Computed values

| formula | space group | system | method | result |
|---|---|---|---|---|
| CaZrSi$_{2}$ | Amm2 | (001) biaxial strain, ε = +2% | DFT-PBEsol | distance from Zr to its farthest first-shell neighbor 2.999 Å; ε$_{zz}$ (z normal to the (001) plane) -0.952 % |
| ordered Co$_{2}$Hf$_{0.5}$Zr$_{0.5}$Si$_{2}$ | Cmmm | -1.5% uniaxial strain parallel to [010] | DFT-PBE | distance from Zr to its farthest first-shell neighbor 3.026 Å; mean transverse strain ε$_{trans}$ 0.465 % |
| PbZrO3 | Amm2 | +1.6% biaxial strain in the (010) plane | DFT (r2SCAN) | distance from Zr to its farthest first-shell neighbor 2.227 Å; ε$_{zz}$ (z normal to the (010) plane) -1.199 % |
| ordered Zr$_{0.25}$Ti$_{1.75}$N | Cm | (001) biaxial strain, ε = +1% | DFT-PBEsol | distance from Zr to its farthest first-shell neighbor 2.191 Å; ε$_{zz}$ (z normal to the (001) plane) -0.986 % |
| Hf$_{2}$ZrNbO$_{8}$ | Amm2 | +0.75% uniaxial strain parallel to [100] | DFT-PBEsol | distance from Zr to its farthest first-shell neighbor 2.345 Å; mean transverse strain ε$_{trans}$ -0.254 % |
| ZrMoSi$_{4}$ | P2 | +0.8% uniaxial strain parallel to [001] | DFT-PBE | distance from Zr to its farthest first-shell neighbor 3.345 Å; mean transverse strain ε$_{trans}$ -0.157 % |
| m-ZrO$_{2}$ | - | (001) biaxial strain, ε = -3% | DFT-PBE | distance from Zr to its farthest first-shell neighbor 2.323 Å; ε$_{zz}$ (z normal to the (001) plane) 2.929 % |
| ordered Hf$_{0.75}$Zr$_{0.25}$O$_{2}$ | Pmm2 | - | DFT-PBE | distance from Zr to its farthest first-shell neighbor 2.077 Å |
| BaZrNi$_{8}$Sn$_{2}$ | Cmmm | - | DFT-PBE | distance from Zr to its farthest first-shell neighbor 3.284 Å |
| HfZrNb2N4 | Pmmm | +1.5% biaxial strain in the (100) plane | DFT-PBE | distance from Zr to its farthest first-shell neighbor 2.281 Å; ε$_{zz}$ (z normal to the (100) plane) -1.363 % |
| Zr$_{3}$Ge$_{3}$N$_{8}$ | C2 | (100) biaxial strain, ε = -1% | DFT (r2SCAN) | distance from Zr to its farthest first-shell neighbor 2.186 Å; ε$_{zz}$ (z normal to the (100) plane) 1.406 % |
| ordered Hf$_{0.75}$Zr$_{0.25}$S$_{1.5}$Se$_{0.5}$ | Pm | (001) biaxial strain, ε = +4.5% | PBE+D3(BJ) | distance from Zr to its farthest first-shell neighbor 2.720 Å; ε$_{zz}$ (z normal to the (001) plane) -2.043 % |
| ordered Zr$_{0.5}$Ti$_{0.5}$H | Pm | (001) biaxial strain, ε = -0.75% | DFT-PBE | distance from Zr to its farthest first-shell neighbor 2.046 Å; ε$_{zz}$ (z normal to the (001) plane) 0.640 % |
| Ce3ZrO8 | C2/m | at 20 GPa | DFT-PBEsol | distance from Zr to its farthest first-shell neighbor 2.199 Å; relative change in volume ΔV/V$_{0}$ -7.835 % |
| HfZr$_{5}$N$_{6}$ | Cm | (001) biaxial strain, ε = -1.6% | DFT-PBEsol | distance from Zr to its farthest first-shell neighbor 2.324 Å; ε$_{zz}$ (z normal to the (001) plane) 1.152 % |
| ordered Hf$_{0.5}$Zr$_{0.5}$As$_{2}$ | Pmn2$_{1}$ | (100) biaxial strain, ε = -1.5% | DFT (LDA) | distance from Zr to its farthest first-shell neighbor 2.884 Å; ε$_{zz}$ (z normal to the (100) plane) 1.245 % |
| Zr$_{4}$CN$_{3}$ | Cmmm | -2% uniaxial strain parallel to [001] | DFT-PBE | distance from Zr to its farthest first-shell neighbor 2.341 Å; mean transverse strain ε$_{trans}$ 0.499 % |
| ordered ZrSi$_{0.5}$Ge$_{0.5}$O$_{4}$ | Pmmm | (010) biaxial strain, ε = -0.5% | DFT-PBEsol | distance from Zr to its farthest first-shell neighbor 2.087 Å; ε$_{zz}$ (z normal to the (010) plane) 0.165 % |
| ordered Hf$_{0.25}$Zr$_{0.5}$Ti$_{0.25}$O$_{2}$ | Pmm2 | - | DFT (LDA) | distance from Zr to its farthest first-shell neighbor 2.432 Å |
| ZrSnS4 | P2/m | at 0.5 GPa | PBE+D3(BJ) | distance from Zr to its farthest first-shell neighbor 2.601 Å; relative change in volume ΔV/V$_{0}$ -1.463 % |
| ordered Zr$_{0.5}$Ti$_{0.5}$GeSi | P2 | (001) biaxial strain, ε = -0.5% | DFT (r2SCAN) | distance from Zr to its farthest first-shell neighbor 3.362 Å; ε$_{zz}$ (z normal to the (001) plane) 0.194 % |
| HfZrO4 | Pmmn | -0.8% uniaxial strain along [100] | DFT-PBEsol | distance from Zr to its farthest first-shell neighbor 2.076 Å; mean transverse strain ε$_{trans}$ 0.277 % |
| ZrTiSi2 | Pmmm | at 2 GPa | DFT-PBEsol | distance from Zr to its farthest first-shell neighbor 2.892 Å; relative change in volume ΔV/V$_{0}$ -1.463 % |
| SrZrO$_{3}$ | Imma | - | DFT-PBE | distance from Zr to its farthest first-shell neighbor 2.109 Å |